DFT results

PBEsol run on barium platinum nitride BaPtN (P4₂/mmc), neutral platinum-site vacancy, 24 atoms per supercell finished: density of states within about 0.4 eV of the Fermi level = 0.436 states/eV per atom
r2SCAN run on CaAg₃Ga₃ intermetallic (P2₁/m) finished: density of states within about 0.4 eV of the Fermi level = 0.346 states/eV per atom